DFT results

Nb4ZnB (space group P4/mcc)
functional: r2SCAN
energy of formation: -0.31 eV per atom

Tl₂H₂S (space group C2/m)
functional: r2SCAN+rVV10
energy of formation: -0.20 eV per atom

K3Ba2NpO6 (space group C2/m)
functional: r2SCAN
energy of formation: -2.60 eV per atom

CsLiUSe₃ (space group Cmcm)
functional: r2SCAN+rVV10
energy of formation: -1.60 eV per atom

ScTi₂Pd₈ (space group C2/m)
functional: r2SCAN
energy of formation: -0.67 eV per atom

RhIrAl₄ (space group C2/m)
functional: r2SCAN
energy of formation: -0.83 eV per atom

CsTl₃In₂Cl₆ (space group C2/m)
functional: r2SCAN+rVV10
energy of formation: -1.31 eV per atom

V2CrNi (space group P4/mmm)
functional: r2SCAN
energy of formation: -0.07 eV per atom

Na₂NiSi₄O₁₀ (space group P1̄)
functional: r2SCAN+U
energy of formation: -2.73 eV per atom

BaRh₂ (space group Fd3̄m)
functional: r2SCAN
energy of formation: -0.15 eV per atom

HoNiIn (space group P6̄2m)
functional: r2SCAN
energy of formation: -0.57 eV per atom

Mg₃CrRh₄ (space group P4/mmm)
functional: r2SCAN
energy of formation: -0.41 eV per atom

Ni₂AuSe₄ (space group P1̄)
functional: r2SCAN
energy of formation: -0.21 eV per atom

C14H15N3O5S2 (space group P1)
functional: r2SCAN+rVV10
energy of formation: -0.23 eV per atom

KSeCN (space group P2₁/c)
functional: r2SCAN+rVV10
energy of formation: -0.41 eV per atom

NiV₉O₁₅ (space group P1̄)
functional: r2SCAN+U
energy of formation: -2.40 eV per atom